We ran PBEsol ΔSCF on r²SCAN+rVV10 geometries on an Al atom (bonded to O and 2 C, and to O of the surface) of intact adsorbed AlMe2(OiPr) on OH/4H-SiC(0001) (1 OH on every top-layer Si) (at a coverage of 1.02/nm²) (remark: not checked against measurements; an idealized termination) and found that its ΔBE(Al 2p3/2) vs. Al bonded to O and 2 C in AlMe2(OiPr) gas is -1.56 eV.
We ran r²SCAN+rVV10 on r²SCAN geometries on an extra Mo atom in amorphous Na2Si2O5 (charge +1, Fermi level at mid-gap, mean over cells' lowest sites) (remark: not checked against measurements; a learned potential made the glass) and found that its E_sol vs. bulk Mo is 2.72 eV and its solution energy relative to a free molybdenum atom is -3.27 eV.